Simulation summary

Q: What does r²SCAN give for Pr2Mn2O3Se2 in I4/mmm (T = 300 K)?
A: The a-axis lattice thermal conductivity of a single 100 nm grain is 2.6 W/m·K, the κL along b in a single 100 nm grain is 2.6 W/m·K and the c-axis κph within one 100 nm crystallite is 0.56 W/m·K.

Q: What does r²SCAN give for AlSiO3(OH) in P2_1/c (T = 600 K)?
A: The a-axis lattice thermal conductivity of a single 100 nm grain is 5.4 W/m·K, the κL along b in a single 100 nm grain is 5.1 W/m·K and the c-axis κph within one 100 nm crystallite is 8.4 W/m·K.

Task: estimate the r²SCAN result for BaIn2O4 in P2_1/m (T = 600 K).
Answer: a-axis lattice thermal conductivity of a single 100 nm grain 3.1 W/m·K, κL along b in a single 100 nm grain 2.5 W/m·K and c-axis κph within one 100 nm crystallite 1.5 W/m·K

Q: What does r²SCAN give for BaMg2(AsO4)2 in R-3 (at 600 K)?
A: The a-axis lattice thermal conductivity of a single 100 nm grain is 2.1 W/m·K, the κL along b in a single 100 nm grain is 2.1 W/m·K and the c-axis κph within one 100 nm crystallite is 0.92 W/m·K.

Q: What does r2SCAN+U give for AgNiF3 in Cmcm (T = 300 K)?
A: The a-axis lattice thermal conductivity of a single 100 nm grain is 3.6 W/m·K, the κL along b in a single 100 nm grain is 1.2 W/m·K and the c-axis κph within one 100 nm crystallite is 3.0 W/m·K.

Task: estimate the r2SCAN+rVV10 result for Cd2Sn2AsP3 in C2 (T = 600 K).
Answer: a-axis lattice thermal conductivity of a single 100 nm grain 2.5 W/m·K, κL along b in a single 100 nm grain 2.4 W/m·K and c-axis κph within one 100 nm crystallite 2.5 W/m·K

Q: What does r²SCAN give for Lu(SeO3)Cl in Pnma (T = 600 K)?
A: The a-axis lattice thermal conductivity of a single 100 nm grain is 0.62 W/m·K, the κL along b in a single 100 nm grain is 1.7 W/m·K and the c-axis κph within one 100 nm crystallite is 1.1 W/m·K.

Task: estimate the r²SCAN result for Sr3TbRhO6 in R-3c (T = 300 K).
Answer: a-axis lattice thermal conductivity of a single 100 nm grain 3.0 W/m·K, κL along b in a single 100 nm grain 3.0 W/m·K and c-axis κph within one 100 nm crystallite 5.2 W/m·K

Task: estimate the r2SCAN+U result for MnGa4O8 in C2/m (T = 300 K).
Answer: a-axis lattice thermal conductivity of a single 100 nm grain 5.4 W/m·K, κL along b in a single 100 nm grain 17 W/m·K and c-axis κph within one 100 nm crystallite 6.8 W/m·K

Task: estimate the r2SCAN+rVV10 result for MnPd2O6 in P-31m (T = 300 K).
Answer: a-axis lattice thermal conductivity of a single 100 nm grain 63 W/m·K, κL along b in a single 100 nm grain 63 W/m·K and c-axis κph within one 100 nm crystallite 3.0 W/m·K

Task: estimate the r2SCAN+U result for MnAlCrO4 in Imma (at 600 K).
Answer: a-axis lattice thermal conductivity of a single 100 nm grain 7.8 W/m·K, κL along b in a single 100 nm grain 8.6 W/m·K and c-axis κph within one 100 nm crystallite 7.1 W/m·K

Q: What does r2SCAN+U give for Ni5O8 in C2/m (at 600 K)?
A: The a-axis lattice thermal conductivity of a single 100 nm grain is 5.2 W/m·K, the κL along b in a single 100 nm grain is 13 W/m·K and the c-axis κph within one 100 nm crystallite is 12 W/m·K.

Task: estimate the r²SCAN result for ZrSnO4 in C2/c (T = 300 K).
Answer: a-axis lattice thermal conductivity of a single 100 nm grain 5.7 W/m·K, κL along b in a single 100 nm grain 3.4 W/m·K and c-axis κph within one 100 nm crystallite 4.8 W/m·K

Task: estimate the r2SCAN+rVV10 result for Ca3TeS2 in P-3m1 (T = 300 K).
Answer: a-axis lattice thermal conductivity of a single 100 nm grain 5.2 W/m·K, κL along b in a single 100 nm grain 5.2 W/m·K and c-axis κph within one 100 nm crystallite 3.1 W/m·K

Task: estimate the r²SCAN result for LaBN2 in P-1 (T = 600 K).
Answer: a-axis lattice thermal conductivity of a single 100 nm grain 1.7 W/m·K, κL along b in a single 100 nm grain 1.5 W/m·K and c-axis κph within one 100 nm crystallite 2.0 W/m·K

Task: estimate the r²SCAN result for Li6Gd(BO3)3 in P21/c (at 300 K).
Answer: a-axis lattice thermal conductivity of a single 100 nm grain 1.4 W/m·K, κL along b in a single 100 nm grain 1.8 W/m·K and c-axis κph within one 100 nm crystallite 1.6 W/m·K

Task: estimate the r2SCAN+rVV10 result for Sr4PbI4 in C2/m (T = 300 K).
Answer: a-axis lattice thermal conductivity of a single 100 nm grain 0.46 W/m·K, κL along b in a single 100 nm grain 0.98 W/m·K and c-axis κph within one 100 nm crystallite 0.61 W/m·K

Q: What does r2SCAN+U give for ZnMnAsO6 in P-31c (at 300 K) (remark: metallic, and in good metals electrons carry most of the heat; the lattice part leaves out scattering by electrons, so may be too high)?
A: The a-axis lattice thermal conductivity of a single 100 nm grain is 4.7 W/m·K, the κL along b in a single 100 nm grain is 4.7 W/m·K and the c-axis κph within one 100 nm crystallite is 3.1 W/m·K.

Task: estimate the r²SCAN result for BaSrV4N8 in P-31m (T = 600 K).
Answer: a-axis lattice thermal conductivity of a single 100 nm grain 3.1 W/m·K, κL along b in a single 100 nm grain 3.1 W/m·K and c-axis κph within one 100 nm crystallite 1.2 W/m·K

Q: What does r2SCAN+U give for Zn3Mn9O16 in P-4m2 (T = 600 K)?
A: The a-axis lattice thermal conductivity of a single 100 nm grain is 6.3 W/m·K, the κL along b in a single 100 nm grain is 6.3 W/m·K and the c-axis κph within one 100 nm crystallite is 3.0 W/m·K.

Task: estimate the r2SCAN+rVV10 result for Ba2CaBi2 in Cmc2_1 (T = 600 K).
Answer: a-axis lattice thermal conductivity of a single 100 nm grain 0.55 W/m·K, κL along b in a single 100 nm grain 0.37 W/m·K and c-axis κph within one 100 nm crystallite 0.44 W/m·K

Task: estimate the r2SCAN+U result for Na2FeF5 in C2/c (T = 300 K).
Answer: a-axis lattice thermal conductivity of a single 100 nm grain 1.2 W/m·K, κL along b in a single 100 nm grain 1.2 W/m·K and c-axis κph within one 100 nm crystallite 1.8 W/m·K

Task: estimate the r²SCAN result for Tm(SO4)(OH) in P21/c (at 300 K).
Answer: a-axis lattice thermal conductivity of a single 100 nm grain 1.6 W/m·K, κL along b in a single 100 nm grain 1.3 W/m·K and c-axis κph within one 100 nm crystallite 1.7 W/m·K

Q: What does r²SCAN give for PdPtF6 in R-3 (T = 600 K)?
A: The a-axis lattice thermal conductivity of a single 100 nm grain is 3.1 W/m·K, the κL along b in a single 100 nm grain is 3.1 W/m·K and the c-axis κph within one 100 nm crystallite is 4.3 W/m·K.